Formula; Symmetry; Functional; Remark; Result
MgS; R3m; DFT (r2SCAN); signs depend on the cell's orientation; "ions' part of the Pockels coefficient (r33) -1.09 pm/V; ions' part of the Pockels coefficient (r13) 0.45 pm/V; ions' part of the Pockels coefficient (r51) 0.41 pm/V; ions' part of the Pockels coefficient (r22) 0.29 pm/V"
tetragonal AgMgO4V; I-4, tetragonal; DFT (r2SCAN); signs depend on the cell's orientation; "ions' part of the Pockels coefficient (r13) 6.17 pm/V; ions' part of the Pockels coefficient (r41) 0.37 pm/V; ions' part of the Pockels coefficient (r51) 2.99 pm/V; ions' part of the Pockels coefficient (r63) -0.85 pm/V"
δ-AlH3O3; -; DFT (r2SCAN); signs depend on the cell's orientation; "ions' part of the Pockels coefficient (r41) 0.22 pm/V; ions' part of the Pockels coefficient (r63) -0.35 pm/V; ions' part of the Pockels coefficient (r52) 0.16 pm/V"
orthorhombic BeHgTe2; Pmc2_1, orthorhombic; r2SCAN and r2SCAN+rVV10; signs depend on the cell's orientation; "ions' part of the Pockels coefficient (r33) -2.33 pm/V; ions' part of the Pockels coefficient (r23) 2.68 pm/V; ions' part of the Pockels coefficient (r51) 2.83 pm/V; ions' part of the Pockels coefficient (r42) 0.59 pm/V; ions' part of the Pockels coefficient (r13) 0.66 pm/V"
monoclinic AsIn3P2; Cc, monoclinic; r2SCAN and r2SCAN+rVV10; signs depend on the cell's orientation; "ions' part of the Pockels coefficient (r33) -1.27 pm/V; ions' part of the Pockels coefficient (r21) -0.88 pm/V; ions' part of the Pockels coefficient (r62) -0.88 pm/V; ions' part of the Pockels coefficient (r11) 0.88 pm/V; ions' part of the Pockels coefficient (r42) 0.62 pm/V; ions' part of the Pockels coefficient (r23) 0.62 pm/V"
orthorhombic Mg3MoN4; Pmn2_1, orthorhombic; DFT (r2SCAN); signs depend on the cell's orientation; "ions' part of the Pockels coefficient (r13) -0.08 pm/V; ions' part of the Pockels coefficient (r51) -0.01 pm/V; ions' part of the Pockels coefficient (r42) 0.20 pm/V; ions' part of the Pockels coefficient (r23) 0.27 pm/V; ions' part of the Pockels coefficient (r33) -0.84 pm/V"
hexagonal BaNaP; P-62m, hexagonal; r2SCAN and r2SCAN+rVV10; signs depend on the cell's orientation; ions' part of the Pockels coefficient (r11) -3.17 pm/V
tetragonal ordered ZnSe0.2S0.8; I-4m2, tetragonal; DFT (r2SCAN); signs depend on the cell's orientation; "ions' part of the Pockels coefficient (r13) 0.42 pm/V; ions' part of the Pockels coefficient (r51) 0.41 pm/V"
triclinic As6O11Sr2; P1, triclinic; DFT (r2SCAN); signs depend on the cell's orientation; "ions' part of the Pockels coefficient (r23) -1.59 pm/V; ions' part of the Pockels coefficient (r32) -1.53 pm/V; ions' part of the Pockels coefficient (r42) -0.85 pm/V; ions' part of the Pockels coefficient (r33) -1.20 pm/V; ions' part of the Pockels coefficient (r22) -0.98 pm/V; ions' part of the Pockels coefficient (r61) 1.35 pm/V"
tetragonal GeS2; I-42d, tetragonal; DFT (r2SCAN); signs depend on the cell's orientation; "ions' part of the Pockels coefficient (r41) -1.10 pm/V; ions' part of the Pockels coefficient (r63) -0.74 pm/V"
orthorhombic Cs2S3; Cmc2_1, orthorhombic; r2SCAN and r2SCAN+rVV10; signs depend on the cell's orientation; "ions' part of the Pockels coefficient (r33) 0.26 pm/V; ions' part of the Pockels coefficient (r51) -0.32 pm/V; ions' part of the Pockels coefficient (r13) 0.25 pm/V; ions' part of the Pockels coefficient (r42) -0.81 pm/V; ions' part of the Pockels coefficient (r23) -0.05 pm/V"
orthorhombic InLa3O6; Cmc2_1, orthorhombic; DFT (r2SCAN); signs depend on the cell's orientation; "ions' part of the Pockels coefficient (r33) 2.22 pm/V; ions' part of the Pockels coefficient (r51) -1.10 pm/V; ions' part of the Pockels coefficient (r13) -1.08 pm/V; ions' part of the Pockels coefficient (r42) -0.53 pm/V; ions' part of the Pockels coefficient (r23) -0.35 pm/V"
tetragonal O25Ta9V; I-4, tetragonal; DFT (r2SCAN); signs depend on the cell's orientation; "ions' part of the Pockels coefficient (r51) 0.58 pm/V; ions' part of the Pockels coefficient (r63) 0.12 pm/V; ions' part of the Pockels coefficient (r13) 0.12 pm/V; ions' part of the Pockels coefficient (r41) -0.16 pm/V"
rhombohedral Ga2O5Zn2; R3m, rhombohedral; DFT (r2SCAN); signs depend on the cell's orientation; "ions' part of the Pockels coefficient (r33) 0.08 pm/V; ions' part of the Pockels coefficient (r22) -0.24 pm/V; ions' part of the Pockels coefficient (r13) -0.04 pm/V; ions' part of the Pockels coefficient (r51) -0.01 pm/V"
ZnGa2Se3S; P1; DFT (r2SCAN); signs depend on the cell's orientation; "ions' part of the Pockels coefficient (r41) 0.28 pm/V; ions' part of the Pockels coefficient (r52) 0.27 pm/V; ions' part of the Pockels coefficient (r63) 0.16 pm/V; ions' part of the Pockels coefficient (r51) -0.19 pm/V; ions' part of the Pockels coefficient (r43) 0.14 pm/V; ions' part of the Pockels coefficient (r23) 0.08 pm/V"
ScRhTe; F-43m; DFT (r2SCAN); signs depend on the cell's orientation; ions' part of the Pockels coefficient (r41) -2.21 pm/V